First-principles data

## Mg6Ir (#63), (001) facet, outermost layer half a plane of Mg, subsurface Mg
r2SCAN results
surface energy σ: 1.02 J/m²